Hg$_2$Mg$_2$Se$_3$Te in R3m, (11$\bar{2}$0) in-plane biaxial strain of +1% / MACE-MPA-0 (machine-learned potential) / ΔE vs. the undeformed cell: 1.267 meV per atom / average in-plane stress (σ$_{xx}$ + σ$_{yy}$)/2 (tensile > 0): 0.656 GPa
Al$_2$GaN$_3$ in P4/nmm, +2.4% equibiaxial strain in (110), other strain components zero / DFT-r2SCAN / ΔE vs. the undeformed cell: 17.00 meV per atom / average in-plane stress (σ$_{xx}$ + σ$_{yy}$)/2 (tensile > 0): 12.42 GPa
Sn$_2$Mg$_2$P$_3$As in C2, (001) in-plane biaxial strain of +2.25% / DFT (LDA) / ΔE vs. the undeformed cell: 7.121 meV per atom / average in-plane stress (σ$_{xx}$ + σ$_{yy}$)/2 (tensile > 0): 1.984 GPa
Mg$_2$SiO$_4$ (magnesium orthosilicate) in P$\bar{3}$m1, (0001) in-plane biaxial strain of +0.5% / rigid-ion Morse (force field) / ΔE vs. the undeformed cell: 0.341 meV per atom / average in-plane stress (σ$_{xx}$ + σ$_{yy}$)/2 (tensile > 0): 1.003 GPa
Pd$_2$Ta$_3$ in I4/mmm, (001) in-plane biaxial strain of +1% / DFT-HSE06 (remark: doubtful) / ΔE vs. the undeformed cell: 3.158 meV per atom
WCs$_2$O$_2$S$_2$ in C2/c, -2.25% equibiaxial strain in (001), other strain components zero / r2SCAN+rVV10+SOC / ΔE vs. the undeformed cell: 5.156 meV per atom / average in-plane stress (σ$_{xx}$ + σ$_{yy}$)/2 (tensile > 0): -1.410 GPa
In$_2$ScYN$_4$ in R$\bar{3}$m, ε_[0001] = +1.6%, uniaxial / DFT-r2SCAN / ΔE vs. the undeformed cell: 2.984 meV per atom / σ$_{uniaxial}$ (tensile > 0): 4.934 GPa
Hg$_3$Cd$_3$Se$_5$Te in P3m1, (10$\bar{1}$0) in-plane biaxial strain of -0.5% / DFT (LDA) / ΔE vs. the undeformed cell: 0.258 meV per atom / average in-plane stress (σ$_{xx}$ + σ$_{yy}$)/2 (tensile > 0): -0.311 GPa
β-cristobalite SiO2 in I-42d, +1.5% biaxial strain in the (110) plane / Tersoff (force field) / ΔE vs. the undeformed cell: 2.324 meV per atom / average in-plane stress (σ$_{xx}$ + σ$_{yy}$)/2 (tensile > 0): 1.569 GPa
Ni4Sn5Ge3 in P-43m, +0.8% uniaxial strain along [001] / DFT-r2SCAN / ΔE vs. the undeformed cell: 0.458 meV per atom / σ$_{uniaxial}$ (tensile > 0): 1.018 GPa
CaGe2O5 in P-1, -2% biaxial strain in the (100) plane / DFT-HSE06 (remark: doubtful: two programs disagree under PBEsol) / ΔE vs. the undeformed cell: 8.819 meV per atom
CdHgC$_4$N$_4$S$_4$ in I$\bar{4}$, ε_[100] = -1.5%, uniaxial / DFT (LDA) / ΔE vs. the undeformed cell: 0.294 meV per atom / σ$_{uniaxial}$ (tensile > 0): -0.365 GPa
In$_2$RuFeSc$_2$ in Amm2, ε_[100] = +2.4%, uniaxial / r2SCAN+rVV10 / ΔE vs. the undeformed cell: 5.302 meV per atom / σ$_{uniaxial}$ (tensile > 0): 4.051 GPa
InAl3N4 in Pm, +1% biaxial strain in the (010) plane / DFT-PBEsol / ΔE vs. the undeformed cell: 2.586 meV per atom / average in-plane stress (σ$_{xx}$ + σ$_{yy}$)/2 (tensile > 0): 3.625 GPa
Cu3Sn in P63/mmc, -1.5% biaxial strain in the (11-20) plane / DFT-r2SCAN (remark: doubtful) / ΔE vs. the undeformed cell: 3.013 meV per atom
calcium titanate-type magnesium aluminate, +1% strain along [001], no Poisson relaxation / MACE-MPA-0 (machine-learned potential) / ΔE vs. the undeformed cell: 1.057 meV per atom / σ$_{uniaxial}$ (tensile > 0): 3.792 GPa
AgNaF$_6$ in R$\bar{3}$, +2% strain along [1$\bar{1}$00], no Poisson relaxation / DFT-r2SCAN / ΔE vs. the undeformed cell: 0.445 meV per atom / σ$_{uniaxial}$ (tensile > 0): 0.500 GPa
CdO in Fm-3m, -0.75% biaxial strain in the (110) plane / PET-OMAD-S (machine-learned potential) / ΔE vs. the undeformed cell: 0.906 meV per atom / average in-plane stress (σ$_{xx}$ + σ$_{yy}$)/2 (tensile > 0): -1.491 GPa
RbO$_2$Cl in Cmcm, (001) in-plane biaxial strain of -1% / DFT-PBEsol / ΔE vs. the undeformed cell: 0.472 meV per atom / average in-plane stress (σ$_{xx}$ + σ$_{yy}$)/2 (tensile > 0): -0.384 GPa
Ag$_2$Cs$_3$Cl$_2$Br$_3$ in I4/mmm, +2% strain along [110], no Poisson relaxation / rev-vdW-DF2 / ΔE vs. the undeformed cell: 1.702 meV per atom / σ$_{uniaxial}$ (tensile > 0): 0.704 GPa
hexagonal-diamond germanium, ε_[1$\bar{1}$00] = -2%, uniaxial / DFT (LDA) / ΔE vs. the undeformed cell: 3.734 meV per atom / σ$_{uniaxial}$ (tensile > 0): -2.591 GPa
Tl2SiSe3 in P-1, -2.4% biaxial strain in the (001) plane / DFT-PBEsol / ΔE vs. the undeformed cell: 3.710 meV per atom / average in-plane stress (σ$_{xx}$ + σ$_{yy}$)/2 (tensile > 0): -0.948 GPa
Ca$_4$BaTe$_5$ in C2/m, (001) in-plane biaxial strain of -4.5% / MACE-MPA-0 (machine-learned potential) / ΔE vs. the undeformed cell: 34.39 meV per atom / average in-plane stress (σ$_{xx}$ + σ$_{yy}$)/2 (tensile > 0): -3.679 GPa
CdRb$_2$F$_2$I$_2$ in I4/mmm, (001) in-plane biaxial strain of -1.5% / SevenNet-0+D3(BJ) (machine-learned potential) / ΔE vs. the undeformed cell: 2.477 meV per atom / average in-plane stress (σ$_{xx}$ + σ$_{yy}$)/2 (tensile > 0): -0.957 GPa
Ni$_5$Sc in F$\bar{4}$3m, (111) in-plane biaxial strain of -0.8% / PET-OMAD-S (machine-learned potential) / ΔE vs. the undeformed cell: 1.592 meV per atom / average in-plane stress (σ$_{xx}$ + σ$_{yy}$)/2 (tensile > 0): -2.750 GPa
MnLaSbO$_6$ in P312, (10$\bar{1}$0) in-plane biaxial strain of -2% / MACE-MPA-0 (machine-learned potential) / ΔE vs. the undeformed cell: 7.151 meV per atom / average in-plane stress (σ$_{xx}$ + σ$_{yy}$)/2 (tensile > 0): -4.280 GPa
3R-tungsten disulfide, +2.4% strain along [1$\bar{1}$00], no Poisson relaxation / r2SCAN+D3(BJ) / ΔE vs. the undeformed cell: 7.761 meV per atom / σ$_{uniaxial}$ (tensile > 0): 5.745 GPa
AlB$_3$P$_4$ in Cm, (010) in-plane biaxial strain of -0.8% / AM05 / ΔE vs. the undeformed cell: 1.863 meV per atom / average in-plane stress (σ$_{xx}$ + σ$_{yy}$)/2 (tensile > 0): -2.760 GPa
Si2CSn in Fmm2, -1.5% biaxial strain in the (010) plane / DFT-PBEsol / ΔE vs. the undeformed cell: 5.553 meV per atom / average in-plane stress (σ$_{xx}$ + σ$_{yy}$)/2 (tensile > 0): -3.268 GPa
Sn$_2$OFBr in Cmme, applied [010]–[001] shear of +1.8% / DFT-r2SCAN / ΔE vs. the undeformed cell: -1.406 meV per atom / shear stress τ: -0.141 GPa
AlBN$_2$ in Pm, ε_[100] = +1%, uniaxial / rVV10 / ΔE vs. the undeformed cell: 0.665 meV per atom / σ$_{uniaxial}$ (tensile > 0): 2.147 GPa
W (tungsten), ε_[111] = -0.5%, uniaxial / GFN1-xTB (tight binding) / ΔE vs. the undeformed cell: 0.540 meV per atom / σ$_{uniaxial}$ (tensile > 0): -2.161 GPa